{"formula": "non-crystalline In–Ga–Zn oxide with [In]:[Ga]:[Zn] = 3:2:1", "case": "O atom (bonded to 2 In, 1 Ga and 1 Zn; 3.57 Å from the defect) at an O vacancy holding one H (charge +1; as H on metal; the missing O was bonded to 2 In, 1 Ga and 1 Zn; nearest metals Ga at 1.8 Å, Zn at 2.1 Å, In at 2.2 Å, In at 2.5 Å and In at 3.4 Å)", "xc": "HSE06 on r2SCAN geometries", "remark": "such values missed their lab check; a learned potential made the glass", "quadrupole coupling C_Q of ¹⁷O [MHz]": 2.70}
{"formula": "antiferrodistortive strontium titanate", "case": "vanadium substituting for Ti, charge 0, spin 1/2, about C1 symmetry, nucleus: O with 1 Ti at 1.89 Å, 1 V at 1.99 Å and 2 Sr at 2.68 to 2.74 Å, 1.99 Å from the atom with the most spin, mean of 2 alike", "xc": "HSE06", "remark": "some of the distortion may be the host's own", "principal ¹⁷O hyperfine value (smallest in size) [MHz]": -3.00, "principal ¹⁷O hyperfine value (middle in size) [MHz]": 5.27, "principal ¹⁷O hyperfine value (largest in size) [MHz]": 6.36, "core-polarization part of the isotropic ¹⁷O hyperfine coupling [MHz]": 0.83}